Computed values

* ScAl7N8 (space group Cm), vanadium (V, which isn't a vacancy) on Al's site, an ordered alloy, on the 2a site with 4 N neighbours at a mean 1.91 Å: r2SCAN Bader charge of the V atom in charge state +2 2.03 e, Bader charge of the V atom in charge state +1 1.88 e, Bader charge of the V atom in charge state 0 1.68 e, Bader charge of the V atom in charge state -1 1.39 e, Bader charge of the V atom in charge state -2 1.00 e